CaZnS2 (space group P6_3mc) by DFT (r2SCAN) → magnetization M 0.00 μB per atom
Lu2O2Te (space group Pmmn) by DFT (PBEsol) → magnetization M 0.00 μB per atom